First-principles data

Task: estimate the PBE result for reidite (zirconium silicate) (#88).
Answer: computed lowest direct band-gap energy E_dir 4.277 eV

Task: estimate the HSE06 result for ScInGaN3 (P3m1) (+0.75% biaxial strain in the (0001) plane).
Answer: computed lowest direct band-gap energy E_dir 2.952 eV

Measurements on unstrained NaCl (Fm-3m) find a band gap of 8.8 eV (single crystal, approximate, from Wannier-Mott exciton series limit).
Q: What does GW (G0W0@PBE) give for rock-salt sodium chloride (#225) (uniaxially strained by +1.6% along [110], zero transverse strain)?
A: The computed lowest direct band-gap energy E_dir is 7.974 eV.

Q: What does PBEsol give for layered LiRhO2 (#166) (-3% equibiaxial strain in (0001))?
A: The computed lowest direct band-gap energy E_dir is 1.396 eV.

Experiment gives TiO2 (anatase, I41/amd) at ambient pressure a smallest direct gap of 3.5 eV.
Task: estimate the HSE06 result for anatase titanium dioxide (at 7.5 GPa).
Answer: computed lowest direct band-gap energy E_dir 4.034 eV

Task: estimate the PBE+D3(BJ) result for InAl2P2As (I-4m2).
Answer: computed lowest direct band-gap energy E_dir 1.765 eV

Task: estimate the PBEsol result for defect chalcopyrite zinc thiogallate (#82).
Answer: computed lowest direct band-gap energy E_dir 2.361 eV

Experiment gives unstrained CdS (β, zincblende, F-43m) a band gap of 2.5 eV.
Task: estimate the PBE result for hawleyite (cadmium sulfide) (-2.25% equibiaxial strain in (111)).
Answer: computed lowest direct band-gap energy E_dir 1.016 eV

Q: What does GW (G0W0@LDA) give for rock-salt barium telluride (#225)?
A: The computed lowest direct band-gap energy E_dir is 2.762 eV.

Task: estimate the HSE06@PBE result for antifluorite lithium selenide (#225) (uniaxially strained by +1.6% along [001], zero transverse strain).
Answer: computed lowest direct band-gap energy E_dir 4.324 eV

In experiments on CdSe (zincblende, F-43m) at ambient pressure, the band gap is 1.7 eV (300 K).
Q: What does GW (G0W0@PBEsol) give for zinc-blende cadmium selenide (#216) (at 3 GPa)?
A: The computed lowest direct band-gap energy E_dir is 1.339 eV.

Experiment gives unstrained ZnSe (wurtzite, P63mc) a band gap of 2.8 eV (300 K, direct).
Q: What does HSE06@PBE give for zinc selenide (#216) (with the lattice vectors of ZnS)?
A: The computed lowest direct band-gap energy E_dir is 3.146 eV.